intermetallic Pt4AgZn5 (P4/mmm, tetragonal) / r2SCAN meta-GGA / interband ε2 (3 eV): 9.6 / interband ε2 (5 eV): 6.2
Rb2K2CdAs2 (R-3m) / r²SCAN+rVV10 / hole mass (in the ab plane): 2.1 m_e / hole mass (along c): 3.8 m_e
LaGa4Al2 (Immm) / r2SCAN meta-GGA / wavelength (dip in reflectance): 440 nm / reflectance (dip in reflectance): 59 %
intermetallic La14ScAl (P4/mmm, tetragonal) / r2SCAN meta-GGA (remark: metallic, and in good metals electrons carry most of the heat) / bulk over shear modulus: 1.57 / longitudinal sound speed: 2.88 km/s / transverse sound speed: 1.69 km/s / mean sound speed: 1.87 km/s / Debye temperature: 171 K / minimum lattice thermal conductivity: 0.33 W/(m K)
intermetallic Zr6Ir5Pd (P2/m, monoclinic) / r2SCAN meta-GGA / unscreened plasma energy of free electrons: 4.93 eV / least unscreened plasma energy over polarisations: 4.45 eV / lowest plasmon: 11.81 eV / plasmonic quality −ε1/ε2 at 633 nm: 0.38 / sunlight absorbed by an opaque piece: 38 % / daylight through a 10 nm film: 36 %
Y6Au2Se3S (C2/m) / r2SCAN meta-GGA / unscreened plasma energy of free electrons: 2.74 eV / least unscreened plasma energy over polarisations: 2.18 eV / lowest plasmon: 12.46 eV / plasmonic quality −ε1/ε2 at 633 nm: 0.14 / sunlight absorbed by an opaque piece: 54 % / daylight through a 10 nm film: 48 %
potassium scandium phosphide (K3ScP2) (Ibam, orthorhombic) / r²SCAN+rVV10 shifted to the HSE06 gap / refractive index at 589 nm (along a): 2.56 / refractive index at 589 nm (along b): 2.58 / refractive index at 589 nm (along c): 2.84
intermetallic Pt3Au (Pm-3m, cubic) / r2SCAN meta-GGA / formation energy: 0.05 eV/atom
Fe2OF3 (Cmcm) / HSE06 hybrid DFT / calculated least direct gap: 2.85 eV
Ti2CuSn (P4/mmm) / r2SCAN meta-GGA / formation energy: -0.28 eV/atom
intermetallic Mg6ZnAl2 (P-62m, hexagonal) / r2SCAN meta-GGA / width of hyperbolic range: 0.00 eV / mean interband ε2 from 800 to 2500 nm: 58
rubidium lead neptunium chloride (RbPb2NpCl8) (P2/m, monoclinic) / r²SCAN+U / nearest neighbours (Np–Cl): 2.75 Å / nearest neighbours (Pb–Cl): 2.83 Å / nearest neighbours (Rb–Cl): 3.18 Å
rubidium manganese iodide (Rb2MnI6) (Fm-3m, cubic) / r²SCAN+U+rVV10 / magnetisation: 0.10 T / spin polarisation at Fermi level: 50 %
Tl2CuCdF6 (I4/mmm) / r²SCAN+U / energy above hull: 5 meV/atom / density: 7.49 g/cm³ / formation energy with spin-orbit coupling: -2.061 eV/atom
Pt3TeS8 (R-3m, rhombohedral) / HSE06 hybrid DFT / calculated least direct gap: 0.72 eV / calculated band gap with spin-orbit coupling: 0.74 eV / calculated least direct gap with spin-orbit coupling: 0.77 eV
Na2ScInSi4O12 (C2) / r2SCAN meta-GGA / volume: 11.5 Å³/atom
Cu2HgSiTeS3 (Cm, monoclinic) / r2SCAN meta-GGA / elastic constant (C46): -1.7 GPa
K3MnO4 (I-42m) / r²SCAN+U shifted to the HSE06 gap / refractive index at 589 nm (across c): 1.76 / refractive index at 589 nm (along c): 1.75
LiTl2BSe4 (I-4, tetragonal) / r²SCAN+rVV10 / quadrupole coupling size (B): 0.078 MHz / highest NQR line (B): 0.039 MHz / field gradient Vzz (Se): -25.7 ×10²¹ V/m² / field gradient's asymmetry (Se): 0.79
intermetallic CeAu2Al2 (P4/nmm, tetragonal) / r2SCAN meta-GGA / formation energy: -0.79 eV/atom
intermetallic CaHfCu10 (Pmmm, orthorhombic) / r2SCAN meta-GGA / permittivity at 633 nm (ε1): -9.7 / permittivity at 633 nm (ε2): 12
promethium uranium oxide (Pm2UO6) (Immm, orthorhombic) / r2SCAN meta-GGA / hole mass (along a): 1.1 m_e / hole mass (along b): 2.0 m_e / hole mass (along c): 2.5 m_e
BaLaSb (I4/mmm) / r²SCAN+rVV10 / site moments (Ba): 0.05 μB / site moments (La): 0.37 μB
sodium tin vanadium chloride (NaSn2VCl8) (P2/m, monoclinic) / r²SCAN+U+rVV10 / nearest neighbours (V–Cl): 2.34 Å / nearest neighbours (Sn–Cl): 2.68 Å / nearest neighbours (Na–Cl): 2.69 Å